Compound; Space group; Case; Functional; Remark; Result
PtAu; R-3m; -; r²SCAN; -; mean atomic volume 16.3 Å³/atom
TaNbCo6; Fm-3m; +3% biaxial strain in the (110) plane; r²SCAN; -; mean atomic volume 12.2 Å³/atom
In2SnTe4S; P1; -; r²SCAN; doubtful: it relaxed to a cell whose proportions differ from the given one's by over 8%; ε_s 12.0
MnCoNiMg; F-43m; -; PET-OMat-S (machine-learned potential); -; "longitudinal sound velocity v_l (polycrystalline) 5.727 km s⁻¹; transverse sound velocity v_t of the polycrystalline aggregate 3.245 km s⁻¹; elastic-constant Debye temperature T_D 462.8 K"